Simulation summary

We ran PET-OMAD-S (machine-learned potential) on Li3In2 (R-3m) (applied [1-100]–[0001] shear of +3%) and found that its strain-induced change in total energy is 1.019 meV atom⁻¹ and its stress in shear is 0.601 GPa.

Measurements on unstrained Au (Fm-3m) find a plasma energy of 8.6 eV (Drude fit to optical data) and a plasma energy of 9 eV (Drude, interband term separate). When Au (Fm-3m) ((001) in-plane biaxial strain of -1%) is calculated with DFT-PBE, the density of electronic states g(E) within roughly 0.2 eV on either side of the Fermi level is 0.284 states/eV per atom, the mean magnitude of the group velocity on the Fermi surface is 13.68 10⁵ m/s, the isotropically averaged Drude plasma energy is 8.852 eV, the free-carrier plasma energy in the ab plane is 8.851 eV, the intraband plasma frequency ω_p (E ∥ c) is 8.853 eV and the ρ_0λ averaged over transport directions is 8.703 10⁻¹⁶ Ω m².

When rock-salt CaSe (Fm-3m) is calculated with PET-OMAD-S (machine-learned potential), the mean κ_lat (T = 300 K) is 14.66 W/(m K) and the mean phonon thermal conductivity κ_ph at room temperature, excluding phonon-isotope scattering is 15.81 W/(m K).

We ran DFT-PBEsol on Li2PtGa (F-43m) (remark: without LO-TO splitting) and found that its highest phonon wavenumber at q = 0 (without LO–TO splitting) is 434 cm-1.

As measured, NbB2 (P6/mmm) at ambient pressure has a Young's modulus of 630 GPa. When hexagonal NbB2 (at 8 GPa) is calculated with DFT-PBEsol, the density of electronic states g(E) within roughly 0.2 eV on either side of the Fermi level is 0.325 states/eV per atom, the mean magnitude of the group velocity on the Fermi surface is 8.511 10⁵ m/s, the Hill-averaged shear modulus G_H is 237.1 GPa, the Young's modulus (Voigt–Reuss–Hill average) is 575.4 GPa, the elastic stiffness c11 is 670.1 GPa and the elastic stiffness c12 is 141.4 GPa.

When TiAgAl2 (I-4m2) is calculated with DFT-PBEsol, the cell volume per atom is 16.0 Å3/atom.

When AuAg (P4/mmm) is calculated with SCAN, the density of electronic states g(E) within roughly 0.2 eV on either side of the Fermi level is 0.218 states/eV per atom and the mean magnitude of the group velocity on the Fermi surface is 12.56 10⁵ m/s.

When antifluorite Li2O ((001) in-plane biaxial strain of -1%) is calculated with PBE+D3, the strain-induced change in total energy is 1.130 meV atom⁻¹ and the avg. in-plane stress (+ = tension) is -2.316 GPa.